Zr₅Fe₄Rh(110) (P4/mmm), 4.5 Å film by r2SCAN => vacuum work function 3.72 eV
LaScPd₂Ga₂, (101̄0)-cut slab, about 12 Å thick, with Al for the outermost Ga by HISS => vacuum work function 4.40 eV
V₆Mo(112̄0) (R3̄), 16.7 Å film by r2SCAN => vacuum work function 4.16 eV
Mg₃ZnIn(100) (C2/m), 10.0 Å film by SCAN+rVV10 => vacuum work function 3.61 eV
Ti2Ge, (10-10) film, about 12 Å thick, with Ni for the outermost Ti by r2SCAN => vacuum work function 5.07 eV
AlB₂, (101̄1)-cut slab, about 10 Å thick by PBEsol+SOC => vacuum work function 4.36 eV
AuIn₃(100) (Pmmn), 10.4 Å film by r2SCAN+D3(BJ)-ATM+SOC => vacuum work function 4.04 eV
Ti4CoAl3 (Cm), (010) surface, 7.5 Å film by r2SCAN => vacuum work function 3.67 eV